Calculated properties

| crystal | symmetry | case | method | result |
|---|---|---|---|---|
| InAlO3 | C2/m | +3% uniaxial strain along [001] | PBEsol | energy relative to the unstrained structure 6.636 meV/atom; uniaxial stress (tension positive) 6.211 GPa |
| Ge3Si | Cm | -3% biaxial strain in the (001) plane | GFN1-xTB (tight binding) | energy relative to the unstrained structure 17.31 meV/atom; average in-plane stress (tensile positive) -3.902 GPa |